First-principles data

[transition-state theory on HSE06-D3(BJ)//r²SCAN+rVV10] OH-terminated amorphous HfO2 (6.7 OH nm⁻²), reaction O-[C3H9Si]* + ZrCl4 → O-ZrCl3* + [C3H9Si]Cl at a full inhibitor layer of (dimethylamino)trimethylsilane (bound by SiMe3(NMe2) + H* → SiC3H9* + C2H7N; 2.5 per nm²), lateral cell area 1.19 nm², under 10 Pa of gas (remark: not checked against measurements; one patch of a glass that a learned potential made; with estimated vibrations): log10 of the site-normalised net rate (s⁻¹) at 150 °C, parallel reactions not considered = -2.7, log10 of the site-normalised net rate (s⁻¹) at 250 °C, parallel reactions not considered = -0.4, log10 of the site-normalised net rate (s⁻¹) at 350 °C, parallel reactions not considered = -0.5
[r²SCAN+rVV10] clean (110) facet of W, MoCl5 adsorbed on a full inhibitor layer of CF3C2H4SH (bound by CF3C2H4SH → C3H4SF3* + ½ H2; 6.1 per nm²), less one molecule per cell,, surface cell area 1.48 nm² (remark: it binds more strongly between the inhibitors; the reference layer relaxed to a lower form): minimum Cl(molecule)–F(inhibitor) distance = 3.12 Å, Δz of the precursor's Mo from the undisturbed layer's top heavy atom, positive above it = 2.2 Å, net Bader charge of the adsorbed molecule = -0.22 e
[transition-state theory on rev-vdW-DF2//r²SCAN+rVV10] methylated amorphous SiO2 (a model of SiOCH), with 2.8 Si-CH3 and 1.4 OH per nm², carrying the product of O-H* + Mo(cht)(CO)3 → O-Mo(CO)3(cht·H)*, reaction Mo(CO)3(cht·H)* + H2 → Mo(CO)2(cht·H)(H2)* + CO, lateral cell area 1.45 nm², under 10 Pa of gas (remark: not checked against measurements; an unconfirmed saddle; one patch of a glass that a learned potential made; the ligand could probably leave far faster unaided; the precursor's own reaction is doubtful; the slab may have a lower form; with estimated vibrations): log10 of the site-normalised net rate (s⁻¹) at 150 °C, parallel reactions not considered = -9.8, log10 of the site-normalised net rate (s⁻¹) at 250 °C, parallel reactions not considered = -7.5, log10 of the site-normalised net rate (s⁻¹) at 350 °C, parallel reactions not considered = -6.0, log10 of the site-normalised net rate (s⁻¹) at 450 °C, parallel reactions not considered = -4.8
[transition-state theory on r²SCAN+rVV10] clean TiN (100) facet, reaction SiMe2(nOct)(NMe2) → C12H28NSi* + H* (by C-H scission, on the surface's metal atoms; SiMe2(nOct)(NMe2) = (dimethylamino)dimethyl(octyl)silane), lateral cell area 1.78 nm², under 10 Pa of gas (remark: this method missed its lab check on sticking probabilities; assumes that the H is carried off; crowded by its periodic images; with estimated vibrations): log10 of the site-normalised net rate (s⁻¹) at 150 °C, parallel reactions not considered = -6.8, log10 of the site-normalised net rate (s⁻¹) at 250 °C, parallel reactions not considered = -3.2, log10 of the site-normalised net rate (s⁻¹) at 350 °C, parallel reactions not considered = -3.0, log10 of the site-normalised net rate (s⁻¹) at 450 °C, parallel reactions not considered = -3.2
[transition-state theory on r²SCAN+rVV10] clean (0001) facet of Ru, reaction Ru(acac)2(CO)2 → Ru(acac)2(CO)* + CO* (Ru(acac)2(CO)2 = bis(acetylacetonato)dicarbonylruthenium) at a full inhibitor layer of acetylacetone (enol) (bound by Hacac → C5H7O2* + ½ H2; 2.5 per nm²), lateral cell area 1.57 nm², under 10 Pa of gas (remark: not checked against measurements; a higher saddle may lie on the way; from a constrained structure, not a true saddle; with estimated vibrations): k_B T² d ln k/dT for the reaction from the adsorbed state at 250 °C = 1.48 eV, log10 of the prefactor of the reaction from the adsorbed state in s⁻¹ at 250 °C = 13.1, log10[k(250 °C)/s⁻¹] for the adsorbed precursor state reacting = -1.1, log10 of forward reaction events per site per second at 250 °C, disregarding the reverse reaction = -4.9
[transition-state theory on r²SCAN+rVV10] clean (111) facet of Cu, tricarbonyl(trimethylenemethane)ruthenium adsorbed on a full inhibitor layer of 1,3-diisopropylimidazol-2-ylidene (bound by IiPr → IiPr*; 1.3 per nm²), less one molecule per cell,, lateral cell area 1.48 nm², under 10 Pa of gas (remark: not checked against measurements; with estimated vibrations): common logarithm of the fraction of sites occupied by the intact molecule at equilibrium at 250 °C, disregarding reactions = -3.0